Computed values

When the aqueous cleavage of the Si-N bond of Si(NH2)2(OH)-N(SiH3)2 (a cluster model of silicon nitride) by H3PO4 (3 further explicit waters, etchant at 1 mol/L, associative path) is calculated with ωB97M-V/SMD//B3LYP-D4 (remark: this method missed its lab check; the change with temperature is unreliable; probably overstates the barrier, as another protonated group would leave first; ωB97M-V's Si-N barriers are far below those from measured etch rates), the Gibbs free energy barrier at 80 °C (largest rise from the reactants or any preceding minimum, including off-path minima) is 55.7 kJ mol⁻¹, the log10 of the Eyring rate constant per bond (s⁻¹) at 80 °C and 1 M etchant is 4.6, the Gibbs free energy barrier at 160 °C (largest rise from the reactants or any preceding minimum, including off-path minima) is 56.5 kJ mol⁻¹ and the log10 of the Eyring rate constant per bond (s⁻¹) at 160 °C and 1 M etchant is 6.1. When the aqueous cleavage of the Ge-Ge bond of GeH(GeH3)2-GeH3 (a cluster model of germanium) by F⁻ (3 further explicit waters, etchant at 1 mol/L, direct path with no adduct) is calculated with ωB97M-V/SMD//B3LYP-D4 (remark: this method missed its lab check; the change with temperature is unreliable; ωB97M-V's barriers for Ge and SiGe are far above those from measured etch rates), the largest free energy barrier at 80 °C measured from the reactants or any preceding minimum is 169.2 kJ mol⁻¹ and the log10 of the Eyring rate constant per bond (s⁻¹) at 80 °C and 1 M etchant is -12.2. We ran ωB97M-V/SMD//B3LYP-D4 on the aqueous cleavage of the Si-O bond of Si(OH)-O at a corner of the cube Si8O12, whose other corners bear H (a cluster model of SiO2) by HF (3 extra explicit H2O, [etchant] = 1 M, associative pathway) (remark: this method missed its lab check; the change with temperature is unreliable) and found that its largest free energy barrier at 80 °C measured from the reactants or any preceding minimum is 70.3 kJ mol⁻¹ and its log10 of the Eyring rate constant per bond (s⁻¹) at 80 °C and 1 M etchant is 2.5. When the aqueous oxidation of the Si-Si bond of SiH(GeH3)2-SiH3 (a cluster model of SiGe) by peracetic acid (3 further explicit waters, etchant at 1 mol/L, one-step oxidation) is calculated with ωB97M-V/SMD//B3LYP-D4 (remark: this method missed its lab check; the change with temperature is unreliable), the largest free energy barrier at 80 °C measured from the reactants or any preceding minimum is 125.8 kJ mol⁻¹ and the log10 of the Eyring rate constant per bond (s⁻¹) at 80 °C and 1 M etchant is -5.7.